First-principles data

1. cubic perovskite potassium niobate, +3% [001] uniaxial strain: DFT (PBEsol) calculated band gap E_g 1.44 eV
2. rhombohedral barium bismuthate: SCAN+rVV10 calculated band gap E_g 0.25 eV
3. orthorhombic ZrTi3N4 in Cmmm: HSE06 hybrid DFT calculated band gap E_g 0.00 eV
4. hexagonal close-packed niobium: HSE06 hybrid DFT calculated band gap E_g 0.00 eV [expt.: Nb (phase not stated): band gap 0 eV (a metal, no gap)]
5. tetragonal MoRu2Ni in P4/mmm: BEEF-vdW calculated band gap E_g 0.00 eV
6. orthorhombic Hg2Cd3S3Se2 in Imm2: DFT (PBEsol) (remark: doubtful: the gap is so narrow that the bands may be crossed or inverted) calculated band gap E_g 0.09 eV
7. trigonal InGaAlSb3 in P3m1: PBE0 calculated band gap E_g 1.03 eV
8. orthorhombic Y2ScGaN4 in Fmmm: LMBJ calculated band gap E_g 1.57 eV
9. tetragonal Ru3CoNiAl5 in P4mm: HSE06 hybrid DFT calculated band gap E_g 0.00 eV
10. rhombohedral InGa2BP4 in R3m, same cell size and shape as InGa2BAs4: DFT (PBEsol) (remark: doubtful: the gap is so narrow that the bands may be crossed or inverted) calculated band gap E_g 0.06 eV
11. tetragonal ZnCdTe2 in P-4m2, uniaxial ε_[110] = +3%, ε_⊥ = 0: RS-DDH calculated band gap E_g 1.39 eV
12. normal spinel magnesium orthotitanate: PBE0 calculated band gap E_g 7.07 eV
13. tetragonal carbon dioxide in P42/mnm: rev-vdW-DF2 calculated band gap E_g 6.48 eV
14. monoclinic Sb2AsTe in P2/m, P2/m ordering, 67% unlike pairs: HSE06 hybrid DFT calculated band gap E_g 0.00 eV
15. hexagonal strontium digallide in P6/mmm, +4.5% [1-100] uniaxial strain: r2SCAN meta-GGA calculated band gap E_g 0.00 eV
16. BaAg2SiSe2Te2 in Fmm2, +3% uniaxial strain along [001], other dimensions held: PBEsol+D3 calculated band gap E_g 0.24 eV